Computed values

Crystal; Method; Result
Al_Ge on the film side of the a-Ti0.50(Si,Ge)0.50/Si0.5Ge0.5 interface (site 13, coordinated by 8 Ti and 1 Si, sample 3); r2SCAN; "excess volume introduced by the dopant 1.75 Å³; energy remaining after the dopant is removed -0.00020 eV; magnitude of the volume change remaining once the dopant is removed 0.44 Å³"
O/Ru(0001) (30 L O2 at 200 K); kinetic Monte Carlo on PET-MAD (a learned potential); oxygen coverage 0.90 ML